Computed values

## Ni<sub>16</sub>RuCo [No. 12]
HSE12s results
density of states N(E) averaged over approximately E<sub>F</sub> ± 0.4 eV: 0.239 states/eV per atom
DOS spin polarization near E<sub>F</sub>: -17.71 %
largest single-site spin moment (m<sub>max</sub>): 2.330 μ_B

## Hf<sub>5</sub>Sb<sub>4</sub> [No. 87]
MACE-MPA-0 (machine-learned potential) results
lowest optical phonon frequency at Γ (imaginary shown as negative): 52.38 cm-1

## FeMnNb [No. 74]
PET-OMat-S (machine-learned potential) results
Hill-averaged shear modulus G<sub>H</sub>: 64.93 GPa
VRH-averaged elastic modulus E: 172.7 GPa
Poisson's ratio (Voigt–Reuss–Hill average): 0.330
longitudinal sound velocity v<sub>l</sub> (polycrystalline): 5.453 km/s
S-wave velocity of the polycrystalline material: 2.745 km/s
θ<sub>D</sub>^el: 388.9 K

## NiIrSr [No. 74]
PET-OMat-S (machine-learned potential) results
Hill-averaged shear modulus G<sub>H</sub>: 52.32 GPa
VRH-averaged elastic modulus E: 135.7 GPa
Poisson's ratio (Voigt–Reuss–Hill average): 0.297
longitudinal sound velocity v<sub>l</sub> (polycrystalline): 4.194 km/s
S-wave velocity of the polycrystalline material: 2.255 km/s
θ<sub>D</sub>^el: 284.9 K